Computed values

Compound, Space group, Theory, Remark, "E_mix (ref. Sn3GeO8 and Zr3GeO8, both P2/m) [meV per atom]"
Zr2SnGeO8, P2/m, rSCAN, doubtful: it includes the strain energy of another functional's geometry, 9.884